r²SCAN gives Ba3PdIn [C2/m] an elastic constant (C44) of 12.9 GPa, an elastic constant (C55) of 6.8 GPa, an elastic constant (C66) of 10.3 GPa, an elastic constant (C15) of 1.5 GPa, an elastic constant (C25) of -1.1 GPa and an elastic constant (C35) of 2.1 GPa.
r2SCAN+rVV10 gives C11H11CdNO5 [P-1] an elastic constant (C45) of 0.6 GPa, an elastic constant (C46) of -5.2 GPa and an elastic constant (C56) of 2.8 GPa.
r2SCAN+U predicts that BaFe3(CO3)4 [R3] has an elastic constant (C11) of 129 GPa, an elastic constant (C12) of 133 GPa, an elastic constant (C13) of 63.9 GPa, an elastic constant (C33) of 89.2 GPa, an elastic constant (C44) of 2.1 GPa and an elastic constant (C14) of -20.8 GPa.
r2SCAN+rVV10 gives Mo2SeS3 [P3m1, trigonal] an elastic constant (C11) of 220 GPa, an elastic constant (C12) of 56.2 GPa, an elastic constant (C13) of 10.8 GPa, an elastic constant (C33) of 49.8 GPa, an elastic constant (C44) of 15.6 GPa and an elastic constant (C14) of 0.0 GPa.
r²SCAN gives Zr3NbC4 [Cmmm, orthorhombic] an elastic constant (C44) of 181 GPa, an elastic constant (C55) of 204 GPa and an elastic constant (C66) of 182 GPa.
r²SCAN predicts that SrLa2Pt9 [R-3m, rhombohedral] has an elastic constant (C11) of 241 GPa, an elastic constant (C12) of 130 GPa, an elastic constant (C13) of 116 GPa, an elastic constant (C33) of 262 GPa, an elastic constant (C44) of 48.6 GPa and an elastic constant (C14) of 13.2 GPa.
r²SCAN predicts that MnAsSe [Pmn21, orthorhombic] has an elastic constant (C11) of 87.0 GPa, an elastic constant (C12) of 34.5 GPa, an elastic constant (C13) of 35.6 GPa, an elastic constant (C22) of 121 GPa, an elastic constant (C23) of 49.4 GPa and an elastic constant (C33) of 108 GPa.
r²SCAN predicts that CaAg3Ga2 [Cmmm, orthorhombic] has an elastic constant (C44) of 28.5 GPa, an elastic constant (C55) of 28.4 GPa and an elastic constant (C66) of 31.8 GPa.
r²SCAN gives BaYMgNbO6 [P1] an elastic constant (C24) of 21.2 GPa, an elastic constant (C25) of 7.0 GPa, an elastic constant (C26) of 13.0 GPa, an elastic constant (C34) of 4.6 GPa, an elastic constant (C35) of 8.9 GPa and an elastic constant (C36) of 4.2 GPa.
r²SCAN gives SrRh2IrGa4 [R-3m] an elastic constant (C11) of 220 GPa, an elastic constant (C12) of 88.6 GPa, an elastic constant (C13) of 50.0 GPa, an elastic constant (C33) of 128 GPa, an elastic constant (C44) of 51.5 GPa and an elastic constant (C14) of -20.8 GPa.
r²SCAN predicts that BaNi12B6 [R-3m, rhombohedral] has an elastic constant (C11) of 304 GPa, an elastic constant (C12) of 117 GPa, an elastic constant (C13) of 103 GPa, an elastic constant (C33) of 304 GPa, an elastic constant (C44) of 101 GPa and an elastic constant (C14) of -2.4 GPa.
r²SCAN gives AgNpO2(SeO3) [P-1] an elastic constant (C11) of 151 GPa, an elastic constant (C12) of 40.1 GPa, an elastic constant (C13) of 30.5 GPa, an elastic constant (C22) of 127 GPa, an elastic constant (C23) of 23.6 GPa and an elastic constant (C33) of 103 GPa.
r2SCAN+rVV10 gives C4H10N8O6Sr [P-1] an elastic constant (C44) of 22.4 GPa, an elastic constant (C55) of 6.6 GPa, an elastic constant (C66) of 21.2 GPa, an elastic constant (C14) of -1.7 GPa, an elastic constant (C15) of 0.8 GPa and an elastic constant (C16) of -5.2 GPa.
r²SCAN gives Sm2Mo4O15 [P-1, triclinic] an elastic constant (C11) of 89.1 GPa, an elastic constant (C12) of 39.3 GPa, an elastic constant (C13) of 42.4 GPa, an elastic constant (C22) of 111 GPa, an elastic constant (C23) of 41.1 GPa and an elastic constant (C33) of 124 GPa.
r²SCAN gives SrFeAl11 [C2/m, monoclinic] an elastic constant (C11) of 155 GPa, an elastic constant (C12) of 42.6 GPa, an elastic constant (C13) of 52.9 GPa, an elastic constant (C22) of 150 GPa, an elastic constant (C23) of 55.8 GPa and an elastic constant (C33) of 96.4 GPa.
r²SCAN predicts that La2ZnIrO6 [P21/c, monoclinic] has an elastic constant (C44) of 72.2 GPa, an elastic constant (C55) of 45.0 GPa, an elastic constant (C66) of 57.2 GPa, an elastic constant (C15) of 6.9 GPa, an elastic constant (C25) of 1.9 GPa and an elastic constant (C35) of -9.0 GPa.
r2SCAN+rVV10 gives PtTeBr2 [P-1, triclinic] an elastic constant (C44) of 15.1 GPa, an elastic constant (C55) of 16.8 GPa, an elastic constant (C66) of 16.9 GPa, an elastic constant (C14) of -5.3 GPa, an elastic constant (C15) of -2.0 GPa and an elastic constant (C16) of -12.2 GPa.
r2SCAN+rVV10 gives C2H6MgO6 [P21/c] an elastic constant (C44) of 18.5 GPa, an elastic constant (C55) of 15.7 GPa, an elastic constant (C66) of 20.4 GPa, an elastic constant (C15) of -6.1 GPa, an elastic constant (C25) of -2.4 GPa and an elastic constant (C35) of 1.6 GPa.
r²SCAN gives GaCrSe3 [Pnma] an elastic constant (C44) of 19.1 GPa, an elastic constant (C55) of 28.7 GPa and an elastic constant (C66) of 18.8 GPa.
r²SCAN gives Sr2Pt2Ag [Immm, orthorhombic] an elastic constant (C44) of 23.3 GPa, an elastic constant (C55) of 23.8 GPa and an elastic constant (C66) of 40.6 GPa.
r²SCAN gives Ba3LaO4 [I4/mmm, tetragonal] an elastic constant (C11) of 149 GPa, an elastic constant (C12) of 56.4 GPa, an elastic constant (C13) of 55.3 GPa, an elastic constant (C33) of 143 GPa, an elastic constant (C44) of 38.1 GPa and an elastic constant (C66) of 36.3 GPa.
r²SCAN gives Y8IrAg2 [C2/m] an elastic constant (C44) of 30.8 GPa, an elastic constant (C55) of 13.3 GPa, an elastic constant (C66) of 33.2 GPa, an elastic constant (C15) of -5.1 GPa, an elastic constant (C25) of 1.3 GPa and an elastic constant (C35) of -5.4 GPa.
r²SCAN gives HfZrTiNi2Pd2As4 [Pm, monoclinic] an elastic constant (C46) of -0.9 GPa.
r²SCAN predicts that HfPd2Au6 [C2/m, monoclinic] has an elastic constant (C11) of 194 GPa, an elastic constant (C12) of 147 GPa, an elastic constant (C13) of 131 GPa, an elastic constant (C22) of 205 GPa, an elastic constant (C23) of 145 GPa and an elastic constant (C33) of 198 GPa.